Calculated properties

reaction Al(N(CH3)2)3* → Al(N(CH3)2)2* + N(CH3)2* on Al-terminated RuAl(100) precovered with 1.9 acac per nm², 1.61 nm² cell, acac: acetylacetonate / harmonic transition-state theory on RPBE//rev-vdW-DF2 (remark: the barrier may be far too high, as the path may not begin at the reactant's lowest pose; the layer rearranges into a higher form than its reference, and a lower one may exist; may be too fast, as any rise to the separated fragments isn't counted) / log10 of the probability of reaction per impinging gas molecule at 300 °C, provided the layer does not block it: -16.8
rock-salt tantalum carbide (Fm3̄m), migration of the Nb_{Ta}–V_{Ta} pair, path: the lowest for long-range travel / r2SCAN (remark: a rival form or path lies close; not checked against measurements) / ΔV_m (> 0 if the migration barrier rises under compression): 7.7 Å^3 / rate of change of the diffusion barrier with equibiaxial tensile strain in the (001) plane, lowest value over orientations: -448 meV/% / rate of change of the diffusion barrier with equibiaxial tensile strain in the (001) plane, highest value over orientations: -175 meV/% / (∂E_m/∂ε)_min over orientations, uniaxial stress along [100], tension positive: -190 meV/% / max. dE_m/dε over orientations (uniaxial stress ∥ [100], tensile ε > 0): 41 meV/%
SiH₄ adsorbate on Ru(101̄5) with a preadsorbed Me-amd density of 2.4 nm⁻², 1.69 nm² cell, Me-amd: N,N'-dimethylacetamidinate / optB88-vdW//rev-vdW-DF2 (remark: the same calculation in rev-vdW-DF2 missed its lab check on clean surfaces; an adsorbed state may be short-lived; only a state on top of the layer, and a chemisorbed one may have been missed; it may split as it lands) / energy of adsorption (negative = exothermic): -0.45 eV
thermal ALD of Rh on Rh(111) from RhF6, then HCHO, doses: 10 Pa for 2 s then 100 Pa for 10 s, with 5 s purges / a mean-field microkinetic model on r2SCAN+rVV10//rev-vdW-DF2 (worse than guessing on published processes) (remark: this model missed its lab check; saturation is unsure, as dense layers rebuild the surface; the slab's lower magnetic state isn't used; the window has gaps; near this end, the outcome rests on a by-product's vapour pressure, which is very unsure; near this end, the cycles swing, perhaps falsely, and their mean is taken) / ALD window lower temperature limit, 50–400 °C scan: 150 °C
(111) SrF₂, ligand transfer F* + AlCl(CH3)2 → CH3* + AlFCl(CH3), which hands CH3 to a top Sr atom (originally bonded to 7 F), 1.29 nm² cell / RPBE//r2SCAN+rVV10 (remark: not checked against measurements) / reactant adsorption energy before reaction (negative means binding): -0.79 eV / energy of reaction between the separated reactants and the separated products: 1.33 eV / reaction energy to the adsorbed products, referenced to the separated reactants, excluding desorption: 0.33 eV / energy change on desorption of the gaseous product: 1.00 eV
AlN with dual cation substitution by Sr (4.17%) and Hf (4.17%) in the layered-hexagonal (h-BN-type) phase, layers held planar, stress-free, one quasi-random Al44Sr2Hf2N48 cell / r2SCAN+rVV10 / unit-cell volume per cation site: 20.55 Å^3 / c/a lattice parameter ratio: 1.267
substitutional N on an O site near the amorphous Al₂O₃/amorphous InGaZnO₄ interface, 0.2 Å into the amorphous InGaZnO4 from interface 1 / HISS (remark: one site in one model; a metastable level in HSE06; includes a wider rearrangement of the stack; an unsure charge correction; its depth differs with its charge; the same calculation in HSE06 missed its lab check) / Fermi level above the amorphous InGaZnO₄ VBM at which charge states +7 and +6 have equal formation energy: 1.86 eV
GaP (F-43m) with Ge on 6.25% of the Ga sites (1.5×10²¹ cm⁻³), periodic array of neutral dopants, at the undoped r2SCAN lattice, no spin-orbit coupling / HSE06 on r2SCAN geometries (remark: not checked against measurements; its carriers are neither clearly free nor bound) / calculated center of gravity of the majority-spin in-gap impurity band relative to the valence-band maximum: 2.08 eV / calculated energy of the in-gap impurity band bottom in the majority-spin channel with respect to the valence band edge: 1.69 eV / calculated top of the majority-spin in-gap impurity band relative to the VBM: 2.29 eV / degree of filling of the spin-majority impurity band in the forbidden gap: 95 % / percentage germanium character of the dopant-induced in-gap band in the majority spin channel: 19 % / combined contribution of the sites adjacent to the Ge dopant to the spin-majority defect band in the gap: 27 %
Ti(N(CH3)2)2Cl adsorbed on Al-terminated Al3Ti(110) precovered with 8.6 C per nm², 1.4 nm² cell / rev-vdW-DF2 (remark: the surface itself rearranges; the layer rearranges into a higher form than its reference, and a lower one may exist; an adsorbed state may be short-lived; the layer has a lower arrangement that the search missed; may include a further rebuilding of the surface) / intra-adsorbate Ti–Cl bond length: 2.56 angstrom
shorted capacitor of polar (Pca21) Hf0.5Zr0.5O2 (001) on Ti-ended TiN(111) and under Ta-ended TaN(111), 8 cation planes thick, ordered alloy, rock-salt TiN and rock-salt TaN strained to fit the film, abrupt single-domain model, polarization counted from cubic fluorite, at the top electrode / PBEsol with a finer k-mesh on r2SCAN+rVV10 geometries (remark: the same calculation in r2SCAN+rVV10 missed its lab check; an electrode reconstructed; includes any change in the interface's bonding) / n-type SBH difference between polarization states (away from minus toward the electrode): -0.73 eV
fluorinated monoclinic ZrO2(001), with 7.5 bridging F per nm², recoil ejection of ZrF from the surface, kick along the outward normal to the group ZrF as a whole with ligands that it shared with its neighbours, which has 4 Zr-O, 1 Zr-F and 1 F-Zr bonds to the surface and whose Zr lies 1.14 Å below the highest atom, 1.07 nm² cell at 0 K, one trajectory after a recoil of 12.28 eV / r2SCAN molecular dynamics (remark: may be off, as the trajectory didn't conserve energy well) / ΔE_pot(t = 149.72 fs): 8.42 eV / ΔE_pot(t = 212.71 fs): 8.99 eV
polar orthorhombic (Pca21) ZrO2 with Be on 3.12% of the cation sites and compensating vacancies on 1.56% of the O sites, (001) film at 0% biaxial strain, one quasi-random Zr31BeO63 cell, uniform polarization reversal with oxygen crossing the cation planes, through Pbcm / r2SCAN+rVV10 / mean anion–cation relative displacement: 0.750 angstrom / path-averaged Z* per anion: -2.02 e